cobalt silicide CoSi<sub>2</sub> (space group I4/mmm, tetragonal), tin on the silicon site, under -1.2% of biaxial strain in the (001) plane, 1 in 16
functional: PET-MAD-S 1.6 (machine-learned potential)
substitution energy: 1.82 eV

ordered CdSe<sub>0.75</sub>S<sub>0.25</sub> (space group P-43m, cubic), indium on the cadmium site, 1 in 16
functional: PW91
remark: doubtful: it includes the strain energy of another functional's geometry
substitution energy: 0.63 eV

Si<sub>2</sub>CGe (space group R3m, rhombohedral), boron on the carbon site (site 2 of 2), 1 in 8
functional: PET-MAD-S 1.6 (machine-learned potential)
substitution energy: -0.53 eV

rubidium zinc arsenide RbZn<sub>4</sub>As<sub>3</sub> (space group P4/mmm, tetragonal), strontium on the rubidium site, 1 in 4
functional: PBEsol+D3
remark: doubtful: it includes the strain energy of another functional's geometry
substitution energy: -0.44 eV

ordered In<sub>0.375</sub>Al<sub>0.625</sub>Sb (space group Pm, monoclinic), tellurium on the antimony site (site 4 of 8), 1 in 16
functional: PBE
remark: doubtful: it includes the strain energy of another functional's geometry
substitution energy: 0.27 eV

Sr4As2O (space group I4/mmm), Ca substituting for Sr (10-fold site), 1 in 20
functional: MACE-MPA-0 (machine-learned potential)
substitution energy: 0.21 eV

SnCd<sub>2</sub>Se<sub>2</sub>Te (space group P3m1, trigonal), sulfur on the selenium site (next to 3 Cd and 3 Sn), 1 in 8
functional: PET-OMat-S (machine-learned potential)
substitution energy: 0.06 eV

LiSbTe<sub>2</sub> (space group P-42<sub>1</sub>m, tetragonal), bromine on the tellurium site, 1 in 16
functional: SCAN
remark: doubtful: it includes the strain energy of another functional's geometry
substitution energy: -0.91 eV

InGaSSe (space group R3m, rhombohedral), chlorine on the sulfur site (next to 3 In), 1 in 8
functional: rev-vdW-DF2
substitution energy: 0.55 eV

zirconium tantalum carbide ZrTaC<sub>2</sub> (space group R-3m, rhombohedral), phosphorus on the carbon site, 1 in 14
functional: PET-OMAD-S (machine-learned potential)
substitution energy: 0.96 eV

stishovite (SiO<sub>2</sub>) (space group P4<sub>2</sub>/mnm, tetragonal), nitrogen on the oxygen site, 1 in 16
functional: PBE+D3(BJ)
remark: doubtful: it includes the strain energy of another functional's geometry
substitution energy: 4.07 eV

ordered AlP<sub>0.8</sub>As<sub>0.2</sub> (space group R3m, rhombohedral), sulfur on the phosphorus site (site 1 of 4), 1 in 12
functional: revPBE
remark: doubtful: it includes the strain energy of another functional's geometry
substitution energy: 0.67 eV